Q: What does rev-vdW-DF2 give for AlCpI2 adsorbed on Al/Rh-terminated RhAl(110) (remark: this method missed its lab check on binding energies; some starts fell apart, so it may be short-lived)?
A: The adsorption free energy in the harmonic approximation at 200 °C and 10 Pa is -1.67 eV, the adsorption free energy in the harmonic approximation at 300 °C and 10 Pa is -1.35 eV and the adsorption free energy in the harmonic approximation at 400 °C and 10 Pa is -1.04 eV.

Q: What does PBEsol on rescaled r2SCAN geometries give for a suspended 1.29 nm diameter [100]-oriented nanowire of NiAl (nickel monoaluminide) (space group Pm-3m) (32 atoms per unit cell, composition Al₁₆Ni₁₆) (remark: this method missed its lab check on elements' work functions)?
A: The electron work function is 4.44 eV.

Q: What does r2SCAN+rVV10 with PBEsol's Born charges and ε∞ give for the rutile phase of TiO₂ ((110) film strained 25% of the way to the lattice of SnO2, space group Imma, the ideal rutile cell's axes a ≤ b, single domain at 0 K and fixed strain) (remark: this method missed its lab check; functionals disagree on whether it's polar; its symmetry isn't settled; undoped rutile TiO2 comes out much too soft)?
A: The mean zero-frequency dielectric permittivity ε(0) is 1800, the out-of-plane ε(0) is 203, the static dielectric constant ε_0 in the a direction is 189, the zero-frequency dielectric constant for E ∥ b is 189 and the static dielectric tensor component ε_cc is 5040.

Task: estimate the transition-state theory on rev-vdW-DF2//r2SCAN+rVV10 result for the reaction [C4H11O3Si]* + Ru(tmm)(CO)3 → [C4H11O3Si]Ru(tmm)(CO)2* + CO (Ru(tmm)(CO)3 = tricarbonyl(trimethylenemethane)ruthenium) at a full inhibitor layer of butyltrihydroxysilane (bound by Si(nBu)(OH)3 + NH2* → SiC4H11O3* + NH3; 3.4 per nm²), less one molecule per cell, on a-Si₃N₄ with 4.3 NH₂/nm² and 4.3 NH/nm² (1.16 nm² supercell, gas pressure 10 Pa) (remark: not checked against measurements; its edge-sharing tetrahedra may be unusually reactive; one patch of a glass that a learned potential made; the reference layer relaxed to a lower form; the slab has a lower form; with estimated vibrations).
Answer: lg(r_net / s⁻¹) per site, competing pathways excluded, T = 150 °C -15.5, lg(r_net / s⁻¹) per site, competing pathways excluded, T = 250 °C -12.6 and lg(r_net / s⁻¹) per site, competing pathways excluded, T = 350 °C -10.6

Task: estimate the LC-ωPBE-D3(BJ)/SMD//B3LYP-D4 result for HF-induced splitting of Si(OH)₃-NHBH₂ (SiBN model cluster) at its Si–N bond under aqueous conditions (1 M etchant, 3 more waters treated explicitly, associative channel) (remark: this method missed its lab check; the change with temperature is unreliable; ωB97M-V's Si-N barriers are far below those from measured etch rates).
Answer: log₁₀(k_TST/s⁻¹) per bond (80 °C, [etchant] = 1 M) 0.5

Task: estimate the ωB97X-D3(BJ) result for gaseous WH2Cl2⁻ (quartet, anion of: dichlorodihydridotungsten).
Answer: ZPVE 0.336 eV and ω_max (harmonic) 1936 1/cm

Q: What does CCSD(T)//ωB97X-D3(BJ) give for the gas-phase electron-impact dissociative ionization SiHClBr₂ + e⁻ → Cl⁺ + SiHBr₂ + 2e⁻ (remark: not checked against measurements)?
A: The reaction threshold energy from thermochemistry at 0 K is 17.51 eV.

Task: estimate the rev-vdW-DF2 on r2SCAN+rVV10 geometries result for one Ag atom on free-standing pristine monolayer 1H-WSe2, at 6% biaxial tension (remark: the same calculation in r2SCAN+rVV10 missed its lab check; may not be converged).
Answer: E_ads at the most favorable site, referenced to the isolated atom, positive for binding 0.47 eV and energy at the penetration transition state, referenced to the free atom 1.30 eV

Task: estimate the HSE06 on r2SCAN+rVV10 geometries result for Fe-doped m-Hf₀.₅Zr₀.₅O₂ (P21/c), 12.5 cat% Fe, with 3.12% compensating O vacancies (relaxed lattice parameters and positions (zero stress), one Hf₁₄Zr₁₄Fe₄O₆₂ SQS, no configurational averaging) (remark: not checked against measurements).
Answer: energy of the highest filled state with respect to the polar Pca2_1 phase's, with the anions as the alignment reference -0.04 eV and E_CBM − E_CBM(polar Pca21 phase), aligned at the anions 0.08 eV

Q: What does LDA on r2SCAN+rVV10 geometries give for a free-standing (010) film of 6 cation layers cut from monoclinic (P21/c) Hf0.5Zr0.5O2 (Hf and Zr in alternate planes, with 4 H2O taken up on each face per 27 Å² cell) (remark: the same calculation in r2SCAN+rVV10 missed its lab check)?
A: The specific surface energy (mean of both faces, relative to the crystal and free H2O at 0 K) is -1.79 J/m2 and the E_ads per H₂O on the clean slab (negative if exothermic) is -1.424 eV.

Task: estimate the r2SCAN-D4//ωB97X-D3(BJ) result for gaseous phenol (remark: this method's mean absolute error is over its lab check's limit).
Answer: vertical ionization energy 8.41 eV

Task: estimate the HSE06 result for the V_Si defect in zircon-type ZrSiO₄ (charge -1, spin 1/2, about C1 symmetry, nucleus: Zr with 8 O at 1.98 to 2.39 Å, 3.21 Å from the atom with the most spin) (remark: the state is in doubt; the isotropic part is numerically unsure by about 3 MHz; the isotropic part lacks core polarization).
Answer: isotropic hyperfine parameter a for zirconium-91 3.47 MHz

Q: What does transition-state theory on RPBE//r2SCAN+rVV10 give for the reaction H2Se(g) → SeH* + H* (dissociative adsorption) at the two atoms of one dimer (bare Si and bare Si) on chlorine-passivated (2×1) reconstruction of the silicon (001) surface, outside the reaction site (2.36 nm² simulation cell) (remark: r2SCAN+rVV10 missed its lab check on barriers)?
A: The log10 k (s⁻¹) for barrier crossing from the adsorbed state, 400 °C is 12.1, the log10 k (s⁻¹) for barrier crossing from the adsorbed state, 600 °C is 12.2, the log10 k (s⁻¹) for barrier crossing from the adsorbed state, 800 °C is 12.3 and the log10 k (s⁻¹) for barrier crossing from the adsorbed state, 1000 °C is 12.3.

Q: What does r2SCAN+rVV10 give for an isolated TiO₂(100) slab of 8 cation layers cleaved from bulk anatase (I41/amd) (2×1 supercell, 4 HCl adsorbed on each surface per 72 Å² cell) (remark: not checked against measurements)?
A: The ⟨q_Bader⟩ of cations in cation layer 1 (surface layer = 1, average of both faces) is 2.31 e, the ⟨q_Bader⟩ of cations in cation layer 2 (surface layer = 1, average of both faces) is 2.35 e, the ⟨q_Bader⟩ of cations in cation layer 3 (surface layer = 1, average of both faces) is 2.36 e and the ⟨q_Bader⟩ of cations in cation layer 4 (surface layer = 1, average of both faces) is 2.36 e.

Q: What does CCSD(T)//ωB97X-D3(BJ) give for the gas-phase dissociative electron attachment e⁻ + CF3C≡CF → CF3⁻ + C2F (parent molecule: tetrafluoropropyne) (remark: not checked against measurements)?
A: The reaction threshold energy from thermochemistry at 0 K is 3.64 eV.

Task: estimate the r2SCAN on HSE06 geometries result for a V_C-V_C pair in 4H-silicon carbide (space group P6₃mc) (4H polytype, charge -1, spin 1/2, on the quasi-cubic site of C and the quasi-cubic site of C, about C1 symmetry, nucleus: C with 4 Si at 1.88 Å, 1.88 Å from the atom with the most spin).
Answer: atomic spin population (Voronoi partitioning) 0.032 electrons

Q: What does HISS give for O_i defect in amorphous In-Ga-Zn oxide, cation ratio In:Ga:Zn = 5:1:3 (at a site where it rests at charge 0 as a peroxide ion, with O bonded to Ga at 1.92 Å, In at 2.46 Å, In at 2.61 Å, and O bonded to Zn at 2.11 Å, In at 2.15 Å, Fermi level at the conduction band minimum, against ½O2) (remark: a learned potential made the glass; not checked against measurements, and a related check on crystals missed; a single hole may be bound too weakly; one site in one model)?
A: The formation energy in charge state -1 is -0.21 eV.

Q: What does r2SCAN + Boltzmann transport with a constant relaxation time give for BaSn₃ (space group P6₃/mmc) (geometry optimized at the r²SCAN level) (remark: this method missed its lab check on Hall coefficients for a constant mean free path; so anisotropic that a polycrystal's value can lie far from the mean)?
A: The normal Hall coefficient at 295 K (low field along a, negative for n-type conduction) is -0.506 ×10⁻¹⁰ m³/C, the normal Hall coefficient at 295 K in a weak magnetic field parallel to c (negative for n-type conduction) is -25.5 ×10⁻¹⁰ m³/C and the ordinary R_H at 295 K (low-field limit, directional average, negative if electron-like) is -8.82 ×10⁻¹⁰ m³/C.

Task: estimate the ωB97M-V/SMD//B3LYP-D4 result for aqueous-phase Si-C bond scission by acidic hydrolysis (H₃O⁺) in the Si(OH)₃-CH₂SiH₃ cluster model of SiC or SiCO (reactants plus 3 explicit H2O, etchant conc. 1 M, dissociative mechanism) (remark: this method missed its lab check; probably too high, as the hydronium must stay beside the bond).
Answer: electronic energy of the third intermediate relative to the separated reactants (with the bond broken and nothing in its place) 58.5 kJ/mol and electronic energy of the product complex relative to the isolated reactants -106.8 kJ mol⁻¹

Task: estimate the rev-vdW-DF2 with HSE06 band edges result for the Fe_Ga defect in ZnInGaO₄ (indium gallium zinc oxide) (space group R3m) (μ_i = μ_i(pure element) for every species) (remark: not checked against measurements).
Answer: defect formation energy E^f for a mid-gap Fermi level 1.42 eV and lowest-formation-energy charge state at midgap 1 e

Q: What does r2SCAN+rVV10 give for the reaction Si-O + H2 → Si-H + H-O of one molecule with one Si-O bond in amorphous phase of HfSiO₄ (at one 1.59 Å bond picked for a low transition state, with the attacked Si bonded to 4 O, and the leaving O to 1 Si and 1 Hf at an angle of 103° to the bond, in the product) (remark: a learned potential made the glass; other bonds change too; the attacked bond doesn't fully break)?
A: The Si(attacked)–O(leaving) distance is 1.72 Å, the Si–H distance (attacked atom to the molecule's attacking atom) is 1.54 Å, the distance between the attacking H of the molecule and the transferred H is 2.28 Å and the d(O_leaving–H_transferred) is 0.97 Å.

Q: What does rev-vdW-DF2 give for the reaction TiCpCl3* + AlH2* → TiCpCl2* + AlH2Cl* on Al-terminated γ-TiAl(110) (remark: this method puts whole depositions too far uphill; a bond is so stretched that an adsorbate may be little more than its pieces)?
A: The energy change of the surface reaction, each species adsorbed on its own is -1.33 eV.

Q: What does optB88-vdW//rev-vdW-DF2 give for the reaction cyclo[C(CH3)CH2CH2CH2CH2]* → cyclo[C(CH3)CH2CH2CH2CH]* + H* on Rh(111) (remark: the same calculation in rev-vdW-DF2 missed its lab check)?
A: The activation energy from the adsorbed reactant is 0.25 eV.

Task: estimate the r2SCAN on r2SCAN+rVV10 geometries result for a C atom (bonded to 2 H, C and Al; one of 2 alike) of intact adsorbed AlEt3 on pristine NiSi(010) in the Pnma setting with b as the smallest lattice parameter (surface concentration Γ = 0.89 nm⁻²) (remark: the thin slab distorts; the surface is metastable, as it has a lower form; at best metastable, as a reacted form is lower).
Answer: atoms-in-molecules (AIM) charge on C in the ground state -0.63 e, Bader atomic charge q(C) in the core-hole final state, hole charge counted -1.28 e, Bader electrons gained by the adsorbate upon core-hole creation (overestimates the charge transfer) 0.42 and max–min spread in initial-state C 1s chemical shifts among like atoms 0.26 eV

Task: estimate the r2SCAN result for shear displacement of 1/6[11-2] across the (111) slip plane in Au (gold) (space group Fm-3m) (on the plane adjacent to an intrinsic stacking fault (twinning path)).
Answer: slip vector magnitude 1.684 Å

Q: What does LAK + Landauer transport give for the hcp Ru (11-24)[1-100] symmetrical tilt grain boundary containing O (interstitial solute, areal density 3.1 nm⁻²) (remark: the same calculation in r2SCAN missed its lab check on pure metals' clean boundaries; may not be converged)?
A: The RA_doped − RA_clean is -0.139 fΩ m², the specific resistance is 0.610 fΩ m², the mean reflection coefficient for electrons is 51.9 % and the Landauer conductance per unit area is 0.8503 ×10¹⁵ S/m².

Q: What does harmonic transition-state theory on RPBE//rev-vdW-DF2 give for H₂O* → OH* + H* on Ir(211)?
A: The 200 °C forward rate constant, log10(k/s⁻¹) is 6.8, the 300 °C forward rate constant, log10(k/s⁻¹) is 7.7, the 400 °C forward rate constant, log10(k/s⁻¹) is 8.3, the base-10 logarithm of the per-site reverse rate constant in s⁻¹ at 300 °C and unit coverages is 2.4 and the log10 of the reactive sticking probability at 300 °C is -5.1.

Task: estimate the ωB97M-V//ωB97X-D3(BJ) result for the gas-phase dissociative ionization e⁻ + GaH2(OtBu) → GaH2⁺ + OtBu + 2 e⁻ (remark: not checked against measurements).
Answer: reaction threshold energy from thermochemistry at 0 K 10.99 eV

Task: estimate the r2SCAN+rVV10 result for a free-standing (112) film of 8 cation layers cut from tetragonal (P42/nmc) ZrO2 (indexed on a 3.6 × 3.6 × 5.2 Å cell, at -1.5% biaxial strain, bare) (remark: not checked against measurements).
Answer: ⟨d_bond⟩ in cation layer 1 from the surface (both faces averaged) 2.104 Å, ⟨d_bond⟩ in cation layer 2 from the surface (both faces averaged) 2.118 Å, ⟨d_bond⟩ in cation layer 3 from the surface (both faces averaged) 2.170 Å and ⟨d_bond⟩ in cation layer 4 from the surface (both faces averaged) 2.141 Å

Q: What does r2SCAN give for the Ti_Ta defect in TaC (tantalum carbide) (space group Fm-3m)?
A: The q_Bader(Ti) is 1.75 e, the atomic magnetic moment of titanium is 0.0 Bohr magnetons, the relaxation volume is -1.7 Å3 and the shortest Ti-C interatomic distance is 2.22 Å.

Q: What does PBEsol give for Ta solute at the Σ9 (221)[1-10] STGB in bcc Mo (1.12 solutes per nm² of boundary) (remark: the same calculation in r2SCAN missed its lab check)?
A: The minimum segregation energy over all sites, relative to the most stable bulk Mo site (negative if bound) is -0.35 eV.

Task: estimate the HSE06-D3(BJ)//r2SCAN+rVV10 with a ωB97M-V cluster correction result for the etch step (*O)SiF3 + CH3F(g) → *OCH3 + SiF4(g) (CH3F breaking the last Si-O back bond; once the site has reacted with 2 HF) on amorphous SiO₂ surface bearing 4.1 OH per square nanometer (Si site with initial Si-F bond lengths of 1.56, 1.57 and 1.57 Å and Si-O of 1.60 Å, cleavage of the 1.60 Å bond, 1.45 nm² surface cell) (remark: r2SCAN+rVV10 missed its lab check on barriers; one patch of a glass that a learned potential made; one site of one small amorphous model; the surface is metastable, as it has a lower form).
Answer: activation energy E_a with respect to the adsorbed reactant state 2.30 eV, transition state energy E_TS referenced to the free reactants 1.95 eV, transition-state energy relative to the adsorbed products 2.14 eV and max(E_later − E_earlier) over all pairs of states on the reaction pathway, desorption included 2.30 eV